## MoPt2SeS4Te (P1)
rev-vdW-DF2 results
energy of mixing from MoPt2Se5Te and MoPt2S5Te in the Cm structure: -4.423 meV/atom